Simulation summary

formula  symmetry  case  functional  S at carrier concentration 1e+18 cm⁻³ and T = 300 K [μV/K]  S at carrier concentration 1e+19 cm⁻³ and T = 300 K [μV/K]  S at carrier concentration 1e+20 cm⁻³ and T = 300 K [μV/K]  S at carrier concentration 1e+21 cm⁻³ and T = 300 K [μV/K]
SbAsS3  Pnma  electrons  HSE06 with spin–orbit coupling  -458  -276  -144  -52
tetragonal CsN3  I4/mcm  holes  HSE06 with spin–orbit coupling  789  591  395  209
orthorhombic magnesium sesquicarbide  Pnnm, no. 58  negative charge carriers (e⁻)  HSE06 with spin–orbit coupling  -483  -287  -116  -28
LaAuO3  Pbcm  electrons  r2SCAN with spin–orbit coupling  -684  -486  -288  -96